With DFT-r2SCAN, we obtain for rhombohedral BaPdAlGa (space group R3m) a density of 5.556 g/cm³, a mean distance to the nearest neighbour of 2.760 Å, a lattice constant a of 4.408 Å, a lattice constant c of 18.14 Å and a mean distance from the Al site to its 6 nearest neighbours of 2.679 Å. With DFT-PBEsol, we obtain for orthorhombic BaSe₃ (space group Cmcm) a bulk modulus of 21 GPa. With DFT-r2SCAN, we obtain for trigonal RaPbWO₆ (space group P312) a density of 7.686 g/cm³, a mean distance to the nearest neighbour of 2.055 Å, a lattice constant a of 5.559 Å, a lattice constant c of 5.757 Å and a mean distance from the W site to its 6 nearest neighbours of 1.930 Å. Calculations on rhombohedral InGaAl₃N₅ (space group R3m) with DFT-HSE06 yield a computed band gap of 2.45 eV. With DFT-HSE06, we obtain for HfZrZnAg (space group P4mm) (on the lattice of HfZrAuAg) a computed band gap of 0.00 eV. Calculations on orthorhombic Zr₂TiNb₆ (space group Fmmm) (under an applied pressure of 9 GPa) with DFT-PBEsol (remark: without LO-TO splitting) yield a highest zone-center phonon of 205 cm⁻¹. With DFT-PBEsol, we obtain for orthorhombic Ta₃MoAu₂ (space group Amm2) a bulk modulus of 219 GPa. Calculations on trigonal InSiTe₃ (space group P3̄1m) (ε_biax = +2.4% in the (0001) plane) with HSE03 yield a computed smallest direct gap of 1.149 eV. Calculations on orthorhombic BeZn₃S₂Se₂ (space group Cmm2) (ε_biax = +0.5% in the (001) plane) with DFT-r2SCAN yield a longest distance from Be to its first shell of neighbours of 2.264 Å and a strain normal to the (001) plane of -0.547 %. With PET-MAD-S 1.6 (machine-learned potential), we obtain for orthorhombic Zn₂ZrO₄ (space group Imma) a shear modulus (Hill average) of 60.20 GPa, a Young's modulus (Hill average) of 160.0 GPa, a Poisson's ratio (Hill average) of 0.329, a longitudinal speed of sound in a polycrystal of 6.409 km/s, a transverse speed of sound in a polycrystal of 3.236 km/s and an elastic Debye temperature of 474.4 K. Calculations on monoclinic In₂GaAlP₄ (space group Pm) (uniaxial strain ∥ [010]: -3%) with DFT-HSE06 yield a volume of 22.6 Å³ per atom. Calculations on cubic MnRh (space group Pm3̄m) (ε_biax = +1.6% in the (110) plane) with HSEsol yield a computed band gap of 0.00 eV. Calculations on V4NbGe4 (space group I4/m) with DFT-PBEsol yield a volume of 15.0 Å³ per atom. With DFT-HSE06, we obtain for monoclinic Mo₂Al₃ (space group C2/m) a lowest optical phonon at the zone centre (negative if imaginary) of 158.9 cm⁻¹. With PET-MAD-S 1.6 (machine-learned potential), we obtain for trigonal Ga₂AlP₂Sb (space group P3m1) (under an applied pressure of 3 GPa) a volume of 22.1 Å³ per atom. With DFT-PBEsol, we obtain for monoclinic Ca₂FeCo₃Si₂P₂ (space group C2) (ε_biax = -2.4% in the (001) plane) a volume of 13.5 Å³ per atom. Calculations on 1T-PdSe₂ (applied [0001]–[11̄00] shear of +1.5%) with DFT-r2SCAN yield a density of states within about 0.2 eV of the Fermi level of 0.371 states/eV per atom, a mean Fermi velocity of 5.019 10⁵ m/s, an energy relative to the unstrained cell of 0.211 meV/atom and a shear stress of 0.204 GPa. With SCAN, we obtain for MgLa2Y (space group P4mm) (-0.8% biaxial strain in the (001) plane) a density of states within about 0.2 eV of the Fermi level of 1.235 states/eV per atom, a mean Fermi velocity of 2.957 10⁵ m/s, an energy relative to the unstrained cell of 0.471 meV/atom and a mean in-plane stress, positive in tension of -0.224 GPa. Calculations on trigonal Cd₄Zn₂Se₅Te (space group P3m1) with PET-OMat-S (machine-learned potential) yield an elastic constant C44 of 14.72 GPa, a Poisson's ratio (Hill average) of 0.337, a longitudinal speed of sound in a polycrystal of 3.526 km/s, a transverse speed of sound in a polycrystal of 1.748 km/s and an elastic Debye temperature of 190.5 K. With DFT-HSE06, we obtain for orthorhombic LaAg₄In (space group Cmmm) a density of states within about 0.2 eV of the Fermi level of 0.391 states/eV per atom, a shear modulus (Hill average) of 31.94 GPa, a Young's modulus (Hill average) of 83.69 GPa, a Poisson's ratio (Hill average) of 0.310, a longitudinal speed of sound in a polycrystal of 3.695 km/s and a transverse speed of sound in a polycrystal of 1.939 km/s. With vdW-DF3-opt2, we obtain for CsTlHfF6 (space group P312) a volume of 22.7 Å³ per atom. Calculations on HfTa2W3 (space group P-3m1) with PET-OMat-S (machine-learned potential) yield an elastic constant C44 of 54.37 GPa, a Poisson's ratio (Hill average) of 0.386, a longitudinal speed of sound in a polycrystal of 4.023 km/s, a transverse speed of sound in a polycrystal of 1.737 km/s and an elastic Debye temperature of 225.1 K. With revPBE0, we obtain for Cu3NbS3Se (space group R3m) a computed smallest direct gap of 3.766 eV. Calculations on tetragonal Ca₂CdSe₂F₂ (space group P4̄m2) with DFT (LDA) yield a bulk modulus of 70 GPa.